LAK run on (11-20)-oriented AlZnSbTe surface in R3m, No. 160, thickness t = 8.7 Å finished: electron affinity = 3.57 eV